Calculated properties

Compound	Space group	System	Method	Remark	Result
amorphous-phase Ga$_{2}$O$_{3}$	-	Ga atom (bonded to 4 O; to 5 O without the defect; 3.41 Å from the defect) at interstitial H (charge -1; as H on metal; nearest metals Ga at 1.6 Å, Ga at 1.9 Å, Ga at 2.9 Å, Ga at 3.0 Å and Ga at 3.4 Å)	DFT-r2SCAN	not checked against measurements; a learned potential made the glass; usually not the lowest form at this charge; includes a lasting rearrangement of the glass; without the cell's charged background, about 0.2 eV higher per unit of positive charge; with the core hole its sign may differ	initial-state Ga 1s binding-energy shift (relative to its element's mean in the defect-free film) 0.03 eV; initial-state Ga 1s binding-energy shift (relative to the same atom without the defect) 0.20 eV
amorphous mixed oxide of indium, gallium and zinc in the atomic proportions 3:2:1	-	O atom (bonded to 2 In and 2 Ga at 1.84 to 2.26 Å), non-defective cell, melt-quench realization 3	DFT-r2SCAN	such values missed their lab check; a learned potential made the glass	quadrupole coupling C_Q of ¹⁷O -2.11 MHz; field-gradient asymmetry η 0.39
a single Pt adatom on Rh(110)	-	-	transition-state theory on RPBE with PBEsol's prefactor	the same calculation in r2SCAN+rVV10 missed its lab check on barriers	rate per path of hopping in the easiest direction (25 °C) 2.3 s⁻¹; rate per path of hopping in the easiest direction (100 °C) 550 s⁻¹; rate per path of hopping in the easiest direction (250 °C) 280000 s⁻¹; rate per path of hopping in the easiest direction (400 °C) 8.8e+06 s⁻¹
antiferrodistortive strontium titanate	-	aluminum-hydrogen pair (Al$_{\mathrm{Ti}}$–H$_{\mathrm{i}}$), charge +1, spin 1/2, about C1 symmetry, nucleus: Sr with 1 H at 2.44 Å and 11 O at 2.54 to 2.87 Å, 2.85 Å from the atom with the most spin	PBEsol on HSE06 geometries	some of the distortion may be the host's own; the isotropic part lacks core polarization	isotropic ⁸⁷Sr hyperfine coupling a 2.83 MHz; axial ⁸⁷Sr hyperfine coupling b (A∥ = a + 2b) 0.17 MHz
scandium nitride	Fm-3m	under [100] uniaxial tensile stress	DFT-PBEsol	past the first instability in r2SCAN	true tensile stress (at 5% tensile strain) 14.2 GPa; true tensile stress (at 7.5% tensile strain) 18.4 GPa; true tensile stress (at 10% tensile strain) 21.3 GPa; true tensile stress (at 12.5% tensile strain) 23.2 GPa; true tensile stress (at 15% tensile strain) 24.2 GPa; true tensile stress (at 17.5% tensile strain) 24.7 GPa
a Si dangling bond (backed by two Si and one Ge) near the interface of HfO2/SiO2 on Si0.75Ge0.25(001) strained to Si	-	0.4 Å into the Si0.75Ge0.25 from interface 1, the upper (001) face of Si0.75Ge0.25 against SiO2, total charge 0, reaction: Si-H + HF → Si-F + H2	HSE06 + transition-state theory with a kT/h prefactor	one path at one site in one model; not checked against measurements	log10 of the zero-point-corrected reverse rate per second (at 125 °C) -18.6; log10 of the zero-point-corrected reverse rate per second (at 400 °C) -5.5
AlI adsorbate on the CoAl(110) slab with mixed Al–Co termination and a pre-existing P adlayer of 5.5 atoms/nm²	-	slab cell with a surface area of 0.91 nm²	optB88-vdW//rev-vdW-DF2	the same calculation in rev-vdW-DF2 missed its lab check on clean surfaces; the program warned about an electronic state	adsorption energy (negative if bound) -2.86 eV; change in adsorption energy from the clean surface (positive if weaker) 0.14 eV
porous OSG low-k dielectric (SiCOH) with Si:CH3 = 3:2 (represented by Si$_{27}$C$_{18}$O$_{45}$H$_{54}$)	-	reaction Si-O + H2S → Si-SH + H-O of one molecule with one Si-O bond, scission of a representative 1.61 Å bond, with 4 O around the attacked silicon and 2 Si subtending 149° at the leaving oxygen	PBE0-D3(BJ) on r2SCAN+rVV10 geometries	the glass is a bond-switching model	calculated gap of the cell at Γ (before the molecule comes) 7.77 eV; calculated gap of the cell at Γ (with the molecule beside it, before it reacts) 6.31 eV; calculated gap of the cell at Γ (at the transition state) 6.26 eV; calculated gap of the cell at Γ (in the product) 6.67 eV
diamond cubic Si	Fd-3m	interstitial Ru, net spin 1 μB at charge +1 and 2 μB at charge 0	DFT-HSE06	such energies were too low in their lab check	vertical emission energy if radiative (electron capture at charge +1) 1.00 eV; vertical photoionization energy (electron release from charge 0) 1.06 eV; vertical emission energy if radiative (hole capture at charge 0) 0.08 eV; vertical photoionization energy (hole release from charge +1) 0.14 eV
a-InZnO (In:Zn = 5:1)	-	Zn atom (bonded to 4 O; 3.48 Å from the defect) at an O vacancy holding one H (charge +1; as H on metal; the missing O was bonded to 3 In and 1 Zn; nearest metals In at 1.8 Å, In at 2.0 Å, Zn at 2.2 Å, In at 2.4 Å and In at 3.4 Å)	HSE06 on r2SCAN geometries	such values missed their lab check; a learned potential made the glass; includes a lasting rearrangement of the glass	quadrupole coupling C_Q of ⁶⁷Zn -24.4 MHz
isolated Mn adatom on W(211)	-	-	transition-state theory on RPBE with PBEsol's prefactor	the same calculation in r2SCAN+rVV10 missed its lab check on barriers	rate per path of hopping in the second easiest direction (25 °C) 2.9e-09 s⁻¹; rate per path of hopping in the second easiest direction (100 °C) 5.2e-05 s⁻¹; rate per path of hopping in the second easiest direction (250 °C) 3.7 s⁻¹; rate per path of hopping in the second easiest direction (400 °C) 1800 s⁻¹
H$_{3}$O⁺-mediated Si–Ge bond hydrolysis in Si(GeH$_{3}$)$_{3}$–GeH$_{3}$ (SiGe cluster model) in aqueous solution	-	explicit solvation by 3 extra waters, 1 molar etchant, direct channel, not via an adduct	PBE0-D3(BJ)/SMD//B3LYP-D4	this method missed its lab check; probably too high, as the hydronium must stay beside the bond; ωB97M-V's barriers for Ge and SiGe are far above those from measured etch rates	Gibbs energy barrier at 25 °C (largest rise from the reactants or any minimum reached first) 193.8 kJ/mol; log10 of the Eyring rate per bond in s⁻¹ (25 °C, 1 mol/L of etchant) -21.2
cubic aluminum arsenide	-	vacancy-hydrogen pair (V$_{\mathrm{As}}$–H$_{\mathrm{i}}$), charge -1, Cs symmetry, local vibrational mode: the 3rd highest of 5, a bend or wag of H across its bonds to Al and Al	HSE06 at r2SCAN's lattice	-	harmonic wavenumber (64-site cell, one k-point) 511 cm-1
HZO	Pc	carbon-fluorine pair (C$_{\mathrm{O}}$–F$_{\mathrm{O}}$), polar orthorhombic phase, Hf and Zr in alternate (001) planes, charge -2, spin 1/2, on the O site with 1 Hf and 2 Zr at a mean 2.11 Å and the O site with 2 Hf and 2 Zr at a mean 2.19 Å, about C1 symmetry, nucleus: F with 2 Zr at 2.14 to 2.37 Å and 1 Hf at 2.27 Å, part of the defect, 2.14 Å from the atom with the most spin	DFT-HSE06	-	net spin on the atom (in its Voronoi cell) 0.018 electrons; net p spin on the atom (in its PAW sphere) 0.001 electrons
Si$_{2}$Cl$_{6}$* → SiCl$_{2}$SiCl$_{3}$* + Cl* on the Mo/Si-terminated (110) surface of tetragonal MoSi$_{2}$	-	-	harmonic transition-state theory on optB88-vdW//rev-vdW-DF2	the same calculation in rev-vdW-DF2 missed its lab check on barriers; the barrier may be too low, as DFT didn't follow the whole path; it probably has a faster way to split	log10 of the forward rate constant in s⁻¹ (200 °C) 11.8; log10 of the forward rate constant in s⁻¹ (300 °C) 11.9; log10 of the forward rate constant in s⁻¹ (400 °C) 12.0; log10 of the backward rate constant in s⁻¹ (300 °C, per site at unit coverages) 3.2; log10 of the reaction probability per collision from the gas (300 °C) 0.0
gas-phase dissociative electron attachment e⁻ + Co(vtms)(CO)(NO) → Co(vtms)(CO)⁻ + NO	-	vtms: vinyltrimethylsilane	B2GP-PLYP-D3(BJ)//ωB97X-D3(BJ)	not checked against measurements; a ground state's spin is unsure; spin-contaminated	thermochemical threshold energy at 0 K 0.80 eV